DFT results

r2SCAN+D4 predicts that Hf2NbHS6 (P63/mmc) has a total magnetic moment per atom of 0.00 μB/atom.
r2SCAN predicts that the silver gallium tin sulfide AgGaSnS4 (#82) has a total magnetic moment per atom of 0.00 μB/atom.
r2SCAN+rVV10 predicts that the magnesium indium tin arsenide MgIn2SnAs4 (#121) has a total magnetic moment per atom of 0.00 μB/atom.
r2SCAN+rVV10 gives 1T-PtS2 a total magnetic moment per atom of 0.00 μB/atom.
optB86b-vdW gives CaSnI4 (Pmm2) a total magnetic moment per atom of 0.00 μB/atom.
r2SCAN predicts that Nd4Ti4O9Se5 (#38) (remark: 4f moments left out) has a total magnetic moment per atom of 0.00 μB/atom.
r2SCAN+D4 gives the mercury gallium chloride HgGaCl4 (#2) a total magnetic moment per atom of 0.00 μB/atom.
r2SCAN predicts that SmMgCuAs2 (P3m1) (remark: 4f moments left out) has a total magnetic moment per atom of 0.00 μB/atom.